[r2SCAN + T-matrix and Boltzmann transport] 3C-carborundum, rhodium-on-carbon substitution (RhC), charge +1, no free-carrier scattering, 1e20 defects/cm³, 300 K, relaxation-time approximation (remark: this method missed its lab check on dopants that give free carriers; the defect's scattering is probably a little low; may not be converged in the phonon mesh): phonon frequency (below which 50% of the heat is carried) = 4.5 THz, phonon mean free path (below which 50% of the heat is carried) = 250 nm